| Formula | Symmetry | Functional | Volume [A^3/atom] |
|---|---|---|---|
| TiHg6As4Cl7 | No. 205 | r²SCAN+rVV10 | 24.6 |
| TaMoGaC | P-6m2 | r2SCAN | 13.8 |
| La2Rh2Sn3 | C2/m | r2SCAN | 23.5 |
| Al3Ni2V | No. 123 | r2SCAN | 12.7 |